{"compound": "CsMgAlTe₃", "space_group": "#15", "method": "hybrid DFT (HSE06)", "calculated minimum direct band gap [eV]": 2.93, "calculated E_g (with SOC) [eV]": 2.66}
{"compound": "BaTiN₂", "space_group": "#146", "method": "DFT (r2SCAN)", "net magnetization [μB per atom]": 0.00}
{"compound": "LuWN₃", "space_group": "#11", "method": "DFT (r2SCAN)", "hydrogenic donor ionization energy E_D [meV]": 54.6, "donor Bohr radius [angstrom]": 7.9, "static relative permittivity ε_r screening a point charge": 16.6}
{"compound": "VGa₂Al(111) surface", "space_group": "#119", "method": "r2SCAN+rVV10", "work function Φ [eV]": 4.35}
{"compound": "Sr16Co7PdMo8O48", "space_group": "P1", "method": "r2SCAN+U", "crystal density [g cm⁻³]": 5.77, "E_hull (compound itself excluded from the hull) [meV atom⁻¹]": 30}
{"compound": "Mg₂Tc(BF₄)₆", "space_group": "#2", "method": "r2SCAN+rVV10", "rigidity modulus [GPa]": 14, "E-modulus [GPa]": 35}
{"compound": "MgNi₄Sn", "space_group": "#216", "method": "DFT (r2SCAN)", "crystal density [g cm⁻³]": 7.98, "E_hull (compound itself excluded from the hull) [meV atom⁻¹]": 61, "cohesion energy [eV per atom]": 4.04, "density of states at the Fermi level [per eV per atom]": 1.00}
{"compound": "AgHF₂", "space_group": "#205", "method": "hybrid DFT (HSE06)", "calculated minimum direct band gap [eV]": 3.40, "calculated E_g (with SOC) [eV]": 3.26}
{"compound": "TlHf2AsSe2", "space_group": "P-3m1", "method": "r2SCAN+rVV10", "formation energy per atom [eV per atom]": -1.13}
{"compound": "CoPd", "space_group": "#63", "method": "DFT (r2SCAN)", "formation energy per atom [eV per atom]": 0.03}
{"compound": "minrecordite CaZn(CO₃)₂", "method": "the study of doping limits (r2SCAN, against HSE06's band edges)", "n-type Fermi-level pinning position below the conduction band edge [eV]": 2.01}
{"compound": "CuGeSbTe(0001) surface", "space_group": "#166", "method": "r2SCAN+rVV10", "E_surf [J/m2]": 0.24}
{"compound": "LiNbO3-type PbNiO₃", "system": "element: O", "method": "r2SCAN+U", "energy to create one oxygen vacancy on a crystal facet [eV]": 0.21}
{"compound": "SrSn₅As₄", "space_group": "#10", "method": "DFT (r2SCAN)", "net magnetization [μB per atom]": 0.00}
{"compound": "TaWSi₄(103) surface", "space_group": "#123", "method": "DFT (r2SCAN)", "E_surf [J/m2]": 2.34}
{"compound": "GeSi13C14", "space_group": "Pmm2", "method": "r2SCAN+rVV10", "bulk modulus B [GPa]": 227}